* L12 Al3Sc Σ5 (210)[001] symmetric tilt boundary with Ru replacing Sc, solute coverage 0.89 atoms/nm²: RPBE (remark: not checked against measurements) segregation energy from the same sort of site in bulk Al3Sc (negative if bound) at the most stable site -0.62 eV